Calculated properties

Calculations on orthorhombic NaTaO3 (space group Pnma) with HSE06 hybrid DFT yield a net magnetization of 0.00 μ_B/atom.